| compound | symmetry | case | method | remark | change in the rigid work of separation per As atom (from the pure crystal's) [eV] | peak traction (in rigid separation, estimated at r2SCAN's peak opening) [GPa] | relative change in the peak traction (from the pure crystal's, estimated at r2SCAN's peak opening) [%] |
|---|---|---|---|---|---|---|---|
| Rh (elemental rhodium) | #225 | cleavage fracture on a (111) plane decorated with As_Rh substitutional defects, 1 As per 4 primitive in-plane unit cells (planar density 4.0 × 10¹⁴ cm⁻²), electrically neutral cell, fracture plane between layers initially 2.19 Å apart | RPBE on rescaled r2SCAN geometries | not checked against measurements | -1.15 | 24.3 | -18.4 |